Computed values

crystal; space group; case; theory; result
Sb2Se3; -; nanosheet; DFT (LDA); "length of lattice vector a 3.948 Å; b 9.562 Å; thickness between the outermost atoms 6.194 Å"
Ni12Al2BiSb; Fmm2; zinc atom occupying an aluminum lattice site, 1 in 4; DFT-PBEsol; "length of lattice vector a 8.297 Å; b 10.42 Å; cell parameter along the c axis 8.820 Å; average distance from the impurity site to the 12 nearest atoms 2.552 Å; per-atom volume change ΔV/V_0 -0.052 %"
RuAu4; R-3m; platinum atom occupying a ruthenium lattice site, under +1.5% of biaxial strain in the (0001) plane ({111} on the underlying cubic axes), 14.3% Pt; DFT-PBE; "length of lattice vector a 2.916 Å; cell parameter along the c axis 35.37 Å; average distance from the impurity site to the 12 nearest atoms 2.934 Å; per-atom volume change ΔV/V_0 0.203 %"
TiTaC2; Pmmn; hafnium atom occupying a titanium lattice site, 1 in 8; DFT-r2SCAN; "length of lattice vector a 3.128 Å; b 4.419 Å; cell parameter along the c axis 6.247 Å; average distance from the impurity site to the 6 nearest atoms 2.243 Å; per-atom volume change ΔV/V_0 1.349 %"
W2MoS4Se2; -; nanosheet; DFT-r2SCAN; "length of lattice vector a 3.230 Å; b 16.76 Å; thickness between the outermost atoms 3.357 Å"
3R-GaSe; -; germanium atom occupying a gallium lattice site (site 2 of 2), 1 in 14; PBE+D3(BJ); "length of lattice vector a 3.794 Å; cell parameter along the c axis 23.77 Å; average distance from the impurity site to the 4 nearest atoms 2.555 Å; per-atom volume change ΔV/V_0 0.467 %"
FeCoPtNi; Pmmm; aluminum atom occupying a nickel lattice site, 25% Al; DFT-PBEsol; "length of lattice vector a 3.608 Å; b 3.566 Å; cell parameter along the c axis 3.758 Å; average distance from the impurity site to the 12 nearest atoms 2.607 Å; per-atom volume change ΔV/V_0 1.500 %"
cubic perovskite CsHgF3; Pm-3m; calcium atom occupying a mercury lattice site, 1 in 7; DFT-PBE; "length of lattice vector a 4.658 Å; average distance from the impurity site to the 6 nearest atoms 2.274 Å; per-atom volume change ΔV/V_0 -0.892 %"